Within MACE-MPA-0 (machine-learned potential), Li4Cd2Si2SeS5Te2 in P1 is found to have a ΔEf of -0.82 eV atom⁻¹.

Within HSE, the (100) surface of VAu3 in P4/nmm (6.2 Å film) is found to have a work function Φ of 4.61 eV.

The (001) surface of OsBiSe in P21/c (12.0 Å film) was studied in HSE, where its calculated bandgap equals 0.00 eV.

monoclinic Sr4Sn2SbP3 in No. 8 was studied in SOGGA11-X, where its calculated bandgap equals 2.04 eV.